First-principles data

Hf2SnV2Se10 (P-3m1)
functional: PBEsol+DMFT
long-time d-shell moment in the paramagnet (maximum over sites): 1.255 μ_B
max. instantaneous d moment: 2.108 μ_B
quasiparticle mass renormalisation: 2.152